Task: estimate the r2SCAN+rVV10 result for a (100)-oriented surface of rock-salt scandium monosulphide.
Answer: γ_surf 0.8 J m-2

Task: estimate the r2SCAN meta-GGA result for a (320)-oriented surface of ordered In0.5Ga0.5Sb (Pna21).
Answer: γ_surf 0.4 J m-2

Task: estimate the r2SCAN meta-GGA result for a (001)-oriented surface of aluminum molybdenum nitride Al3Mo8N16 (P2/m).
Answer: γ_surf 1.0 J m-2

Q: What does r2SCAN meta-GGA give for a (001)-oriented surface of CoRu2Pt2Al4 intermetallic (I4/mmm)?
A: The γ_surf is 1.6 J m-2.